Simulation summary

1. YMgO [Cmce, No. 64]: r2SCAN, at 300 K with vibrations volume at 300 K with vibrations by r2SCAN 21.31 Å³ per atom
2. CuZnAsO4 [R3, No. 146]: r2SCAN+U density 4.65 g/cm³, energy above competing phases 34 meV/atom
3. Zr3RhIr2In3 [P-62m]: r²SCAN shear modulus 60 GPa, Young's modulus 160 GPa
4. Pd5BH4 [C2/m, No. 12]: anisotropic Eliashberg theory in PBEsol superconducting temperature by anisotropic Eliashberg theory 0.5 K
5. Ca2Ir3In [R-3m, No. 166]: r²SCAN density 11.14 g/cm³, energy above competing phases 103 meV/atom, cohesive energy 5.11 eV/atom, states at Fermi level 0.69 per eV per atom
6. Ta3Ge [Cmcm, No. 63], (110) slab: r²SCAN surface energy 2.7 J/m²
7. MgTi2N3 [P-3m1]: r²SCAN shear modulus 184 GPa, Young's modulus 440 GPa
8. δ-Ga2O3, temperature: 300: Boltzmann equation in r2SCAN mean lattice thermal conductivity in r2SCAN at 300 K 9.1 W/(m K), lattice thermal conductivity in its worst direction at 300 K by the Boltzmann equation in r2SCAN 9.11 W/(m K), ratio of the best direction's lattice thermal conductivity to the worst's at 300 K by the Boltzmann equation in r2SCAN 1.00, mean width of the phonons, as a share of their frequency, at 300 K by the Boltzmann equation in r2SCAN 2.60 %, share of the lattice thermal conductivity that is tunnelling between modes at 300 K by the Boltzmann equation in r2SCAN 16.00 %; vs expt.: Ga2O3 (β, C2/m): thermal conductivity 21 W/(m K)
9. BeAl2HfN4 [Pc, No. 7]: r²SCAN Debye mean of the sound speeds 4.28 km/s, highest sound speed in any direction 7.49 km/s, lowest sound speed in any direction 3.34 km/s, acoustic impedance of a polycrystal 41.1 MRayl, least lattice thermal conductivity at 300 K by Cahill's model 1.34 W/(m K)
10. ScMgB4 [P6/mmm]: r²SCAN shear modulus 146 GPa, Young's modulus 340 GPa
11. ZrBr2 [P63/mmc, No. 194], carriers: holes: a model fitted to full electron-phonon transport (PBEsol, on bands fitted to HSE06's, with spin-orbit coupling) best power factor with holes, as a mean over directions, by a model fitted to full matrix elements 130 μW/(cm K²)
12. Cs3RbSiTe4 [P-43n], no spin: r2SCAN+rVV10 shear modulus 4.8 GPa, Young's modulus 13 GPa